First-principles data

crystal & system & theory & remark & mean F-Ti ICOHP for added fluorine bonded to 1 Ti [eV] & average covalent bond order ICOBI between F and Ti for newly added F bonded to 1 Ti \\
\hline
hydroxylated anatase TiO2(001), with 4.7 terminal OH per nm², after replacing 1.6 OH per nm² by F & 1.28 nm² cell & r2SCAN+rVV10 & a rebuilt layer, which a real surface needn't reach; from a provisional projection & -5.44 & 0.76 \\